First-principles data

Within AM05, Ru6CoSi7 in P4/mmm is found to have a calculated VBM–CBM gap of 0.0 eV.
PbSi5Ge6 in C222, no. 21 was studied in GGA-PBEsol, where its calculated VBM–CBM gap equals 0.2 eV.
NiGaSi2O6 in R3 (R3 order with 100% unlike pairs) was studied in r²SCAN, where its calculated VBM–CBM gap equals 0.0 eV.
ordered Hg0.75Zn0.25S0.25Te0.75 in R3m, no. 160 was studied in HSE, where its calculated VBM–CBM gap equals 0.5 eV.
Within PBEsol0, GaB3NPAs2 in Cm is found to have a calculated VBM–CBM gap of 1.8 eV.
ordered TiTa0.5Nb0.5Co6 in P4/mmm, no. 123 (+0.8% axial strain in the [100] direction) was studied in MS1, where its calculated VBM–CBM gap equals 0.0 eV.
ordered Y4FeIn0.5Ga2.5 in I4/mmm, no. 139 (constrained to the Sc8Fe2InGa5 lattice) was studied in GGA-PBEsol, where its calculated VBM–CBM gap equals 0.0 eV.
Sn5SSe5Te4 in P3m1 was studied in rev-vdW-DF2, where its calculated VBM–CBM gap equals 0.0 eV.